AlPt2TiLa in No. 119 by r2SCAN meta-GGA => CIE L* 78, CIELAB a* 1, b* coordinate in CIELAB colour space 0.00, chroma (C*ab) 1
InSr in No. 51 by r2SCAN meta-GGA => CIE L* 80, CIELAB a* 0.00, b* coordinate in CIELAB colour space -6, chroma (C*ab) 6
Pt2Au3 in R-3m by r2SCAN meta-GGA => CIE L* 85, CIELAB a* 0.00, b* coordinate in CIELAB colour space 5, chroma (C*ab) 5
Sr2Zn4InGe3 in P-4m2 by r2SCAN meta-GGA => CIE L* 75, CIELAB a* 2, b* coordinate in CIELAB colour space -6, chroma (C*ab) 6
Zn10Au3Ag3 in No. 189 by r2SCAN meta-GGA => CIE L* 91, CIELAB a* 1, b* coordinate in CIELAB colour space 2, chroma (C*ab) 2
Zn2Pt2O7 in Fd-3m by r2SCAN meta-GGA => CIE L* 43, CIELAB a* 5, b* coordinate in CIELAB colour space -9, chroma (C*ab) 11
Mg3Ag2Zn7 in R-3m by r2SCAN meta-GGA => CIE L* 89, CIELAB a* -1, b* coordinate in CIELAB colour space -1, chroma (C*ab) 1
Ga4AuY in No. 63 by r2SCAN meta-GGA => CIE L* 84, CIELAB a* 1, b* coordinate in CIELAB colour space -1, chroma (C*ab) 1
Y3Cu2Al in P4/mmm by r2SCAN meta-GGA => CIE L* 76, CIELAB a* 2, b* coordinate in CIELAB colour space 6, chroma (C*ab) 7
Zn2Pt2Y in No. 11 by r2SCAN meta-GGA => CIE L* 76, CIELAB a* 3, b* coordinate in CIELAB colour space 4, chroma (C*ab) 5
Au4Pd3Mg2 in No. 12 by r2SCAN meta-GGA => CIE L* 80, CIELAB a* 1, b* coordinate in CIELAB colour space 6, chroma (C*ab) 6
Ca2Au5Ga4 in Fmmm by r2SCAN meta-GGA => CIE L* 83, CIELAB a* 0.00, b* coordinate in CIELAB colour space 10, chroma (C*ab) 10